With r2SCAN meta-GGA, we obtain for B20 MnSi in P213 ((110)-plane biaxial strain: +1%) a total magnetic moment per atom of 1.0 Bohr magnetons per atom. As measured, unstrained MnSi (P213) has a saturation moment per atom of 0.2 μB (below Curie temperature). With DFT-LDA, we obtain for the Mg-Ti-Fe compound MgTiFe4 in F-43m (+0.5% uniaxial strain parallel to [111]) a total magnetic moment per atom of 0.8 Bohr magnetons per atom. Calculations on magnesium manganese silicide (MgMnSi) in P4/nmm with rVV10 yield a total magnetic moment per atom of 0.6 Bohr magnetons per atom. With r2SCAN meta-GGA, we obtain for silver manganese titanium sulfide (AgMnTiS4) in Imma ((001)-plane biaxial strain: -1.5%) a total magnetic moment per atom of 0.0 Bohr magnetons per atom. With HSE06 hybrid DFT, we obtain for strontium chromium tantalum oxide (Sr2CrTaO6) in P4/mcc (remark: not the ground state) a total magnetic moment per atom of 0.3 Bohr magnetons per atom. Calculations on HfV2CrC4 in R3m with r2SCAN meta-GGA yield a total magnetic moment per atom of 0.3 Bohr magnetons per atom. With HSE06 hybrid DFT, we obtain for DyHO2 in P21/m (cell parameters taken from SmHO2) a total magnetic moment per atom of 1.2 Bohr magnetons per atom. With DFT-LDA, we obtain for calcium iron silicide (CaFe2Si2) in I4/mmm (-2% uniaxial strain parallel to [001]) a total magnetic moment per atom of 0.0 Bohr magnetons per atom.